DFT results

Within r2SCAN, MgPt₇Ge₂(001) in I4/mmm, no. 139 (outermost layer a half layer of Ge, subsurface 2 Pt) is found to have a work function Φ of 5.1 eV.
Li₂₃Sr₆(110) in Fm3̄m, no. 225 (outermost layer a half layer of Li, subsurface 2 Sr and, on the other side, outermost layer a half layer of Li, subsurface Li₁₁Sr₂) was studied in r2SCAN, where its avg. surface energy γs equals 0.46 J m-2 and its mean surface stress (fxx + fyy)/2 (tension positive) equals 0.1 N/m.
Within HSE06, KHTeOF₄(001) in P2₁, no. 4 (outermost layer F, subsurface TeF, from the bulk band edges) is found to have an IP of 8.3 eV.
CaIrO₄(111̄) in P2₁, no. 4 (outermost layer a half layer of O, subsurface O, O, O and Ca) was studied in r2SCAN, where its work function Φ equals 6.2 eV.
The (001) surface of HfTi2Pd4Sb4 in I-42m (ending in half a plane of Pd over Sb) was studied in r2SCAN, where its work function Φ equals 4.2 eV.
Within r²SCAN+rVV10, PbTe₃(001) in P4/nmm, no. 129 (outermost layer 2 Te, subsurface Pb) is found to have an isotropic surface stress f (tensile positive) of 0.4 N/m.
Co₃PtTe₈ in C2/m, no. 12 was studied in r²SCAN+rVV10, where its E_exfol equals 38.2 meV/Å^2, its E_exf per atom equals 162 meV atom⁻¹, its exfoliation energy from a more stable stacking equals 38.4 meV/Å^2, its single-layer electronic density of states at the Fermi energy equals 0.49 per eV per atom and its work function W of the 2D sheet equals 5.17 eV.
Within r2SCAN, CuAuF₅(010) in P1̄, no. 2 (outermost layer a half layer of Au, subsurface F, from the bulk band edges) is found to have an EA of 6.8 eV.